Q: What does r²SCAN on HSE06 geometries give for a molybdenum-on-aluminum substitution in AlN (aluminum nitride) (net charge -1, spin quantum number 2, approx. C1 local symmetry)?
A: The total spin population on the Al atoms is 0.43 electrons, the total spin population on the Mo atoms is 2.81 electrons and the total spin population on the N atoms is 0.76 electrons.

Q: What does r²SCAN+rVV10 give for single Cd atom on freestanding 1T-TiS2 monolayer with one S vacancy in the top S layer (adsorption geometry, approach from the underside) (remark: this method missed its lab check)?
A: The Δz from the sheet mid-plane (positive upward) is -3.20 angstrom.

Task: estimate the PBEsol on r²SCAN geometries result for Y migration by the vacancy mechanism in VN in P-6m2 (on V's site, paired with a vacancy of V) (remark: not checked against measurements; a structure wasn't relaxed in its final electronic state; activation energies built on it missed their lab check).
Answer: migration barrier within the (001) plane 3.13 eV, upper bound on the 3D migration barrier 3.41 eV and peak energy of the highest impurity–vacancy exchange step, measured from the most strongly bound impurity–vacancy pair 1.25 eV

Q: What does r²SCAN+rVV10 give for the band of the wag of SH2 bonded to Zn (mixed with the rock of SH2 bonded to Zn; the higher in wavenumber of 2 such; 2 modes per cell) at the reacting site before the step S-H* + MoO2Cl2 → S-MoO2Cl* + HCl on one-third dissociated H2S monolayer on zinc-blende ZnS(110) (one molecule per surface Zn, fragments SH and H) (1.2 nm² surface cell) (remark: not checked against measurements)?
A: The IR intensity per cell with the field normal to the surface is 0.1 km/mol.

Task: estimate the RPBE//rev-vdW-DF2 result for the RhCl(CO)2* + B* → Rh(CO)2* + BCl* step on the (100) surface of Rh.
Answer: ΔE‡ from the separately adsorbed reactants 0.71 eV

Task: estimate the rev-vdW-DF2 result for outward diffusion of N at the Si-terminated NiSi2(111) surface (the most weakly bound atom of an adsorbed layer of 5.9 N atoms/nm² (3 per cell), with the others left on the surface, from its most stable site up to 2.58 Å deep to that on the surface) (remark: not checked against measurements; the layer reconstructs the surface, and other reconstructions may be lower; a whole plane shifted sideways, so it may depend on the slab's size; the saddle leads to a state with a displaced host atom).
Answer: overall barrier height excluding zero-point energy 1.42 eV, zero-point energy correction to the barrier -0.04 eV and attempt frequency at 300 °C 9e+12 s⁻¹

Task: estimate the HISS result for O_i near the Al2O3/GaN(0001) interface (3.2 Å into the GaN from interface 1, the Ga face, (0001), of GaN against Al2O3, bonded to 4 Ga at charge +2, bonded to 2 Ga + 1 N at charge 0, Fermi level at the VBM of GaN, against O2 molecules) (remark: one site in one model; includes a wider rearrangement of the stack; the defect moves or rebonds away from this site; not checked against measurements).
Answer: formation energy of the +2 charge state -1.80 eV and formation energy of the +1 charge state -0.14 eV

Task: estimate the PBE0-D3(BJ)//ωB97X-D3(BJ) result for the gas-phase dissociative ionization e⁻ + SbMe2(NEtMe) → SbMe(NEtMe) + CH3⁺ + 2 e⁻ (remark: not checked against measurements).
Answer: thermodynamic threshold energy at 0 K 12.37 eV

Task: estimate the r²SCAN with half a core hole result for an O atom (neighbours Ga at 1.85 Å (which has 5 O), Ga at 2.04 Å (5 O), Zn at 2.05 Å (5 O), In at 2.15 Å (6 O)) in amorphous phase of In-Ga-Zn-O with 3:2:1 cation stoichiometry (pristine structure from quench run 4, 1 eV line broadening, absolute energy scale set by the measured peak of ZnO) (remark: such values missed their lab check; a learned potential made the glass).
Answer: O K-edge onset energy (σ = 0.25 Mb) 532.84 eV, O K-edge XAS centroid (528–548 eV) 539.26 eV, O K-edge NEXAFS peak position (1st of 3) 535.1 eV, O K-edge NEXAFS peak energy (2nd peak out of 3) 537.5 eV and energy position of peak 3 of 3 in the O K-edge absorption spectrum 540.2 eV

Task: estimate the rev-vdW-DF2 result for the band of the C-C stretch of CH bonded to two C and Ru (mixed with the bend of CH bonded to two C and Ru; the higher in wavenumber of 2 such; 2 modes per cell) at the reacting site after the step N-H* + RuCp2 → N-Ru(C5H5)* + CpH on β-Si3N4(0001) with 6.0 NH2 and 6.0 NH per nm² (1.5 nm² cell) (remark: such values missed their lab check in r2SCAN+rVV10; the product may have lower forms).
Answer: intensity-weighted ⟨ν̃_harm⟩ 1340 cm⁻¹

Q: What does HSE06 (partly with r²SCAN force constants) + T-matrix and Boltzmann transport give for a boron-on-nitrogen substitution in GaN (gallium nitride) (1 × 10²⁰ cm⁻³ defects in the -1 charge state, 1 unpaired electron each, excluding scattering by free carriers) (remark: the same calculation in r2SCAN missed its lab check on dopants that give free carriers; the defect's scattering is probably a little low; leaves out scattering by the defect's spin or reorientation; the change in the bonds probably reaches beyond the atoms calculated; from a small supercell, whose images affect the defect strongly)?
A: The mean phonon-defect scattering rate τ⁻¹ at 1 THz from the force-constant perturbation V_K alone is 0.60 ns⁻¹, the mean phonon-defect scattering rate τ⁻¹ at 1.5 THz from the force-constant perturbation V_K alone is 3.5 ns⁻¹, the mean phonon-defect scattering rate τ⁻¹ at 2 THz from the force-constant perturbation V_K alone is 13 ns⁻¹, the mean phonon-defect scattering rate τ⁻¹ at 3 THz from the force-constant perturbation V_K alone is 94 ns⁻¹, the mean phonon-defect scattering rate τ⁻¹ at 4 THz from the force-constant perturbation V_K alone is 84 ns⁻¹ and the mean phonon-defect scattering rate τ⁻¹ at 6 THz from the force-constant perturbation V_K alone is 47 ns⁻¹.

Task: estimate the LDA on r²SCAN+rVV10 geometries result for a free-standing (111) film of 6 cation layers cut from polar orthorhombic (Pca21) Hf0.5Zr0.5O2 (polar axis c, Hf and Zr in alternate planes, with 1 × (OH⁻ added on the positive face and H⁺ added on the negative face), doped with 1 Ti for Hf per 45 Å² cell, dopants in the middle layers) (remark: not checked against measurements).
Answer: energy of solution of rutile TiO2 with formation of monoclinic HfO2 0.371 eV per Ti

Task: estimate the LAK on r²SCAN geometries result for an O atom (bonded to 2 In, 1 Ga and 1 Zn at 1.84 to 2.20 Å) in amorphous In-Ga-Zn oxide (In:Ga:Zn = 2:1:3) (defect-free, quenched sample 3) (remark: such values missed their lab check; a learned potential made the glass).
Answer: ¹⁷O C_Q -1.61 MHz

Q: What does r²SCAN+rVV10 give for initially bare monoclinic WO3(001), after adsorbing 3.7 HCl per nm² (1.08 nm² cell) (remark: from a provisional projection)?
A: The initial-state average ICOHP of the back bonds to O left unbroken, for surface W that gains 1 added Cl neighbors is -7.78 eV and the ICOHP_avg,after of retained W–O back bonds for surface W coordinated by 1 added Cl is -7.23 eV.

Task: estimate the rev-vdW-DF2 result for MoF5/CH3-covered tetragonal MoSi2(112) (Si-terminated, 6.5 CH3/nm²) (supercell area of 1.24 nm²) (remark: the surface itself rearranges; the layer rearranges into a higher form than its reference, and a lower one may exist; the layer has a lower arrangement that the search missed; may include a further rebuilding of the surface).
Answer: net Bader charge of the adsorbate -1.95 e, ΔΦ_ads 0.55 eV and highest harmonic vibrational frequency of the adsorbate 599 cm⁻¹

Q: What does r2SCAN give for IrAl (CsCl prototype), Σ5 (310)[001] symmetric tilt GB, Ni on Ir site (solute swapped for an Ir atom 1.3 Å from the plane of the boundary, one per 0.85 nm² of boundary area) (remark: not checked against measurements)?
A: The segregation energy relative to a substitutional site in bulk IrAl (negative = favorable segregation) is -0.24 eV.

Q: What does HISS + one-dimensional multiphonon theory with HSE06 coupling give for cadmium on a lattice site in Si (total magnetization (μB): 2 for q = 0, 1 for q = -1) (remark: the spin is unsure; from an extrapolated curve; such values missed their lab check badly, and real capture can be far faster)?
A: The σ_n(T = 300 K) for direct multiphonon capture of an electron at a defect of charge 0 is 4e-22 cm².

Q: What does r2SCAN give for SiC in F-43m, No. 216 (under [100] uniaxial compressive stress)?
A: The Si-C bond length (most elongated or least shortened bond) under a compressive strain of 0% is 1.886 angstrom, the Si-C bond length (most elongated or least shortened bond) under a compressive strain of 0.8% is 1.883 angstrom, the Si-C bond length (most elongated or least shortened bond) under a compressive strain of 2% is 1.880 angstrom, the Si-C bond length (most elongated or least shortened bond) under a compressive strain of 4% is 1.875 angstrom, the Si-C bond length (most elongated or least shortened bond) under a compressive strain of 6% is 1.871 angstrom and the Si-C bond length (most elongated or least shortened bond) under a compressive strain of 8% is 1.867 angstrom.

Task: estimate the HSE06 result for a pair made of a calcium-on-gallium substitution and a beryllium-on-gallium substitution in beta-Ga2O3 in C2/m, No. 12 (charge -1, spin 1/2, on the Ga site with 4 O at a mean 1.84 Å and the Ga site with 6 O at a mean 2.00 Å, about C1 symmetry, nucleus: O with 1 Be at 1.63 Å and 2 Ga at 1.84 to 1.93 Å, 2.41 Å from the atom with the most spin).
Answer: ¹⁷O principal hyperfine coupling constant (smallest in magnitude) -1.47 MHz, oxygen-17 hyperfine interaction tensor eigenvalue with the middle absolute value -1.62 MHz, ¹⁷O HFC principal value A_ii (greatest in magnitude) -55.7 MHz and core-polarization contribution to the ¹⁷O isotropic hyperfine coupling constant 15.1 MHz

Q: What does DLPNO-CCSD(T)/CBS//B3LYP-D4 plus ωB97M-V/SMD solvation with no outer waters and a literature proton hydration energy give for the reaction [Hg(C3H3O4)(H2O)4]⁺ ⇌ [Hg(C3H3O4)(OH)(H2O)2] + H2O + H⁺ in aqueous solution (ligand, in any protonation state: malonate) (remark: the same calculation in ωB97M-V/SMD missed its lab check; the method's mean absolute error on like measurements is 4.4 log units)?
A: The pK_a at 25 °C is -3.7.

Q: What does PBEsol on HSE06 geometries give for a pair made of a carbon-on-oxygen substitution and a carbon-on-oxygen substitution in α-Al2O3 (charge +1, spin 1/2, about C1 symmetry, nucleus: C with 1 C at 1.32 Å and 3 Al at 2.02 to 2.09 Å, part of the defect and with the most spin)?
A: The isotropic ¹³C hyperfine coupling constant is 12.7 MHz, the b(¹³C) (where A∥ = a + 2b) is 32.6 MHz and the N↑ − N↓ in the atom's Voronoi cell is 0.321 electrons.

Task: estimate the optB88-vdW//rev-vdW-DF2 result for the reaction SiH4* + F* → SiH3* + HF* on Si-terminated IrSi(011) (axes b < a < c) precovered with 5.1 F per nm² (supercell area of 1.57 nm²) (remark: the same calculation in rev-vdW-DF2 missed its lab check on clean surfaces' barriers; an adsorbed state may be short-lived; it may split as it lands; the surface itself rearranges; the layer rearranges into a higher form than its reference, and a lower one may exist; the barrier may be too high, as the path starts above the reactants' lowest state; DFT didn't follow the whole path).
Answer: ΔE‡ from the separately adsorbed reactants 1.27 eV

Q: What does HSE06-D3(BJ)//r²SCAN+rVV10 with a ωB97M-V cluster correction give for the reaction O-SiHCl2* + H2O2 → O-SiCl2(OH)* + H2O (oxidant's insertion; following O-H* + SiHCl3 → O-SiHCl2* + HCl; the grafted Si is bonded to one O of the surface) on α-cristobalite SiO2(101) surface with 4.9 single silanol groups/nm² (cell area 1.63 nm²) (remark: not checked against measurements; a lower path may exist)?
A: The overall energy barrier including desorption (largest rise from any state to a subsequent one) is 1.18 eV.

Q: What does r²SCAN with semicore states give for an O atom (bonded to 1 In and 2 Ga at 1.86 to 2.12 Å) in amorphous In-Ga-Zn oxide (In:Ga:Zn = 1:4:1) (defect-free, quenched sample 8) (remark: such values missed their lab check; a learned potential made the glass)?
A: The ¹⁷O C_Q is 6.37 MHz.

Q: What does PBEsol give for Li/Si co-doped zinc-blende GaN (12.5% Li and 25% Si, as fractions of cation sites) (zero external stress, random alloy modelled by one Ga30Si12Li6N48 SQS) (remark: the same calculation in HSE06 missed its lab check)?
A: The theoretical E_gap (counting any defect levels) is 0.9 eV.

Q: What does PBE0-D3(BJ)//ωB97X-D3(BJ) give for the gas-phase dissociative ionization e⁻ + SbH(NEtMe)2 → SbH(NEtMe)⁺ + NEtMe + 2 e⁻ (remark: not checked against measurements)?
A: The thermodynamic threshold energy at 0 K is 8.66 eV.

Q: What does HSE06 on r²SCAN geometries give for an In atom (bonded to 6 O; 3.01 Å from the defect) at interstitial H (charge +1; as a hydroxyl; nearest metals Ga at 2.3 Å, In at 2.4 Å, Ga at 2.6 Å, In at 3.0 Å and In at 3.4 Å) in non-crystalline In-Ga oxide of metal composition In:Ga = 2:1 (remark: such values missed their lab check, which had only other elements; a learned potential made the glass)?
A: The QCC C_Q for In-115 is -215 MHz.

Q: What does LDA give for vacancy-compensated Sc-doped Pca2₁ HfO2, Sc on 6.25% of cation sites and vacancies on 1.56% of O sites ((001) thin film, in-plane biaxial strain 0%, one Hf30Sc2O63 quasirandom supercell, homogeneous ferroelectric switching along the Pbcm path in which O²⁻ penetrates the cation planes) (remark: not checked against measurements)?
A: The energy barrier for polarization reversal is 164.8 meV per formula unit, the energy offset of the reversed-polarization state from the starting state, without dopant migration is 1.7 meV per formula unit and the ferroelectric polarization P_s along c, half of the total reversal 2P_s is 67.0 μC cm⁻².

Q: What does r²SCAN+rVV10//rev-vdW-DF2 give for SiH2 on Ni-terminated δ-Ni2Si(100) (b < a < c setting) with 13.4 Si nm⁻² preadsorbed (supercell area of 1.05 nm²) (remark: the same calculation in rev-vdW-DF2 missed its lab check on clean surfaces)?
A: The ΔE_form (ref. SiH4(g) and H2(g)) is -0.68 eV and the adsorption energy relative to that on the clean surface (positive = destabilized) is 0.74 eV.

Q: What does ωB97X-D3(BJ) give for the gas-phase oxidative addition Ir(MeCp) + GeH4 → IrH(GeH3)(MeCp)?
A: The Ge–H distance in the product (broken bond) is 2.71 angstrom, the product Mayer bond order for the broken germanium–hydrogen bond is 0.05, the Ir-Ge distance in the product (new bond) is 2.42 angstrom, the Mayer's bond order for the new iridium-germanium bond in the reaction product is 0.94, the Ir-H distance in the product (new bond) is 1.61 angstrom and the Mayer's bond order for the new iridium-hydrogen bond in the reaction product is 0.90.

Task: estimate the LAK on r²SCAN geometries result for GaN:Cl (P63mc, [Cl] = 1.2×10²¹ cm⁻³, 2.78% of N sites) (neutral dopants on a regular lattice, r2SCAN cell of the dopant-free crystal, SOC off) (remark: the same calculation in HSE06 missed its lab check).
Answer: theoretical energy gap change of the dopant-free host with an equal number of excess electrons in a homogeneous neutralizing background -0.045 eV, absorption-edge upshift ΔE (undoped host + jellium, same electron concentration n) 2.027 eV, Drude effective mass of the pure host with as many conduction electrons on a homogeneous positive background 0.596 m0 and intraband plasma frequency of the pure host at equal electron doping with a homogeneous neutralizing background 2.38 eV

Task: estimate the PW6B95-D3(BJ)//ωB97X-D3(BJ) result for the vapor-phase conversion of ReF6 and Al(CH3)2Cl into ReClF5 and Al(CH3)2F by exchange of ligands (remark: not checked against measurements; strong spin-orbit coupling is left out).
Answer: transition-state enthalpy at 298 K relative to the separated reactants, doublet path, step 1 of 2 -5.0 kJ/mol